DFT results

formula	system	theory	V-H internuclear distance [Å]
gaseous VH⁺	quartet, cation of: vanadium monohydride	ωB97X-D3(BJ)	1.630